transition-state theory on optB88-vdW//r²SCAN+rVV10 predicts that the reaction O-H* + SiMe2(nBu)(NMe2) → O-SiMe2(nBu)* + HNMe2 (SiMe2(nBu)(NMe2) = butyl(dimethylamino)dimethylsilane) on methylated a-SiO₂ (SiOCH model) with 2.8 Si-CH₃ and 1.4 OH per nm² (supercell area 1.45 nm², p_gas = 10 Pa) (remark: r2SCAN+rVV10 missed its lab check on sticking probabilities; one patch of a glass that a learned potential made; the slab may have a lower form) has a log10 of the net rate per site in s⁻¹ at 150 °C, ignoring competing reactions of 3.7, a log10 of the net rate per site in s⁻¹ at 250 °C, ignoring competing reactions of 2.6, a log10 of the net rate per site in s⁻¹ at 350 °C, ignoring competing reactions of 1.6 and a log10 of the net rate per site in s⁻¹ at 450 °C, ignoring competing reactions of 0.8. transition-state theory on HSE06-D3(BJ)//r²SCAN+rVV10 gives the reaction HfCp(NMe2)3 → Hf(C5H5)(NMe2)2* + NMe2* (opening one of the surface's Si-N bonds; HfCp(NMe2)3 = (cyclopentadienyl)tris(dimethylamido)hafnium) on a-Si₃N₄ surface at coverages of 4.3 nm⁻² for F and 4.3 nm⁻² for NH (supercell area 1.16 nm², p_gas = 10 Pa) (remark: r2SCAN+rVV10 missed its lab check on sticking probabilities; a higher saddle may lie on the way; crowded by its periodic images; its edge-sharing tetrahedra may be unusually reactive; one patch of a glass that a learned potential made; the adsorbed molecule has a nearly broken bond; the product can fall back, so it assumes a further step that takes 1 s; the saddle covers only part of the step; the slab has a lower form; with estimated vibrations) a log10 of the net rate per site in s⁻¹ at 150 °C, ignoring competing reactions of -5.6, a log10 of the net rate per site in s⁻¹ at 250 °C, ignoring competing reactions of -8.2, a log10 of the net rate per site in s⁻¹ at 350 °C, ignoring competing reactions of -9.9 and a log10 of the net rate per site in s⁻¹ at 450 °C, ignoring competing reactions of -11.2.